Computed values

Compound & Space group & Case & Method & Remark & Result \\
\hline
tetragonal K₃CrO₈ & I4̄2m, no. 121 & neutral K vacancy (8-fold site), 24-atom simulation cell & r2SCAN & doubtful & net μ_spin per cell 1 Bohr magnetons \\
Mg₃RhAg₂ & - & (101)-oriented slab, approximately 9 Å thick, indexed in the ordered unit cell, with Au on the outermost Ag sites & HSE06 & - & work function Φ 3.97 eV \\
triclinic Rb₆Zr₃S₂F₁₆ & P1, no. 1 & two widely spaced dopants & PBEsol & - & defect–defect interaction energy (negative if attractive) -3.328 eV \\
triclinic Pt₅Cu₄ & P1, no. 1 & Au on the Cu site (site 1 of 4), 1/16 substitution & PBEsol & - & electronic DOS in a window of about ±0.4 eV centered on the Fermi energy 0.824 states/eV per atom \\
tetragonal Zr₂MoRh & P4/mmm, no. 123 & neutral Zr-on-Rh antisite, 32-atom simulation cell & HISS & - & electronic DOS in a window of about ±0.4 eV centered on the Fermi energy 0.610 states/eV per atom \\
MgY3O & C2/m & B substituting for O, 1 in 7 & r2SCAN & - & electronic DOS in a window of about ±0.4 eV centered on the Fermi energy 0.706 states/eV per atom \\
trigonal Zr₂Ni₁₂Si₇ & P3̄, no. 147 & Cu on the Si site (6-fold site), 1/14 substitution & HSE06 & - & substitutional energy 1.65 eV \\
rock salt SrS & - & (001)-oriented surface, 9.0 Å thick film & LDA & doubtful: it includes the strain energy of another functional's geometry & surface formation energy 0.53 J/m2 \\
TlF & - & (010) film, about 9 Å thick, with In for the outermost Tl & HSE06 & - & E_vac − E_CBM 2.92 eV \\
trigonal In₂Al₂NP₃ & P3m1, no. 156 & (112̄0)-oriented surface, 3.8 Å thick film & r2SCAN+D4 & - & E_vac − E_CBM 3.42 eV \\
monoclinic Ti₅MnIr₆ & P2/m, no. 10 & - & MACE-MPA-0 (machine-learned potential) & not the ground state & B_0 222 GPa \\
monoclinic Ge₂PtSe₂Te₂ & C2/m, no. 12 & nanosheet, number of layers: 3 & HSE06+D3 & - & E_vac − E_VBM 5.61 eV \\